First-principles data

Q: What does GGA-PBEsol give for a single manganese adatom on titanium (0001) subjected to 1.5% in-plane biaxial compression (remark: the adatom is metastable, as it's lower once it enters or rearranges the surface; the program warned about an electronic state; functionals disagree on its spin)?
A: The nearest Ti neighbor distance at the minimum-energy binding site is 2.23 Å, the adatom height at the lowest-energy site, relative to the outermost atom of the clean surface is 1.41 Å and the adatom local spin magnetic moment, magnitude, by Hirshfeld analysis at the energetically most favorable site is 0.18 μB.

Q: What does r²SCAN give for O interstitial in amorphous In-Ga-Zn-O (In:Ga:Zn = 1:2:1) (at a site where it rests at charge 0 as a peroxide ion, with O bonded to In at 2.11 Å, In at 2.21 Å, and O bonded to Zn at 2.03 Å, Zn at 2.21 Å, In at 2.25 Å, Fermi level at the conduction band minimum, against ½O2) (remark: a learned potential made the glass; not checked against measurements, and a related check on crystals missed; a single hole may be bound too weakly; one site in one model)?
A: The ΔEf (charge -1) is 0.17 eV.

Task: estimate the binary-encounter-Bethe (BEB) theory on G0W0 levels//ωB97X-D3(BJ) result for gaseous Nb(NH2)4 (name: tetraamidoniobium) (remark: not checked against measurements).
Answer: 50 eV total electron ionisation (EI) cross-section 17.4 Å², 70 eV total electron ionisation (EI) cross-section 18.2 Å², 100 eV total electron ionisation (EI) cross-section 17.7 Å², 200 eV total electron ionisation (EI) cross-section 14.0 Å², 500 eV total electron ionisation (EI) cross-section 8.26 Å² and 1000 eV total electron ionisation (EI) cross-section 5.01 Å²

Task: estimate the r²SCAN+rVV10 result for GaN:Mg,Ti (8.33 and 8.33 cat%, respectively), layered hexagonal structure with the layers fixed flat (epitaxially strained to the (0001) plane of the wurtzite phase at +2% biaxial strain, single Ga40Mg4Ti4N48 SQS).
Answer: cell volume per cation 21.96 Å3, axial ratio c/a 1.453 and mean biaxial stress (tension positive) -9.4 GPa

Task: estimate the optB88-vdW on rev-vdW-DF2 geometries result for an ordered monolayer of the thiol C12H26S (R-SH → RS* + ½ H2, R = dodecyl) on clean β-Mo2N(001) (molecules packed at 3.69 per nm², 2 to a cell) (remark: this kind of calculation missed its lab check; r2SCAN+rVV10's magnetism here may be an artefact; such changes were mostly too negative; noisy by about 0.05 eV).
Answer: work function shift ΔΦ on coating -0.85 eV

Task: estimate the r²SCAN result for an In atom (bonded to 5 O; to 6 O without the defect; 2.83 Å from the defect) at interstitial H (charge +1; as a hydroxyl; nearest metals Zn at 2.4 Å, In at 2.6 Å, In at 2.8 Å, In at 2.9 Å and In at 3.0 Å) in amorphous In-Zn mixed oxide with a molar In-to-Zn ratio of 2:1 (remark: not checked against measurements; a learned potential made the glass; the structure isn't a minimum in HSE06; without the cell's charged background, about 0.2 eV higher per unit of positive charge; with the core hole its sign may differ).
Answer: initial-state In 1s core-level binding energy shift relative to the In average in the defect-free film 0.21 eV and initial-state ΔBE(In 1s) vs. the same atom without the defect 0.10 eV

Task: estimate the ωB97X-D3(BJ) result for the reactant complex of the gas-phase ligand exchange Pt(CH3)2(cod) + AlI3 → Pt(CH3)(cod)I + Al(CH3)I2 (singlet; cod: 1,5-cyclooctadiene).
Answer: separation of the aluminum and carbon atoms between which the reaction forms a bond 2.73 Å and aluminum-carbon bond order from Mayer analysis for the bond that the reaction forms 0.19

Task: estimate the HSE result for a Si vacancy near the Al2O3/Si(001) interface (0.4 Å into the Si from interface 2, the lower (001) face of Si against Al2O3, at a site bonded to 2 O + 2 Si) (remark: one site in one model; includes a wider rearrangement of the stack; the carrier is trapped on other atoms nearby; its rebonding leaves an atom further out short of a bond; not converged with the cell's size; this method missed its lab check).
Answer: effective Hubbard correlation energy U of the defect at charge +1 0.12 eV and effective Hubbard correlation energy U of the defect at charge 0 0.81 eV